HSEsol run on Li₃HF₂ in C2/c, monoclinic (remark: doubtful: it includes the strain energy of another functional's geometry) finished: enthalpy of mixing ΔH_mix from the Fm3̄m end members LiF and LiH = 20.29 meV atom⁻¹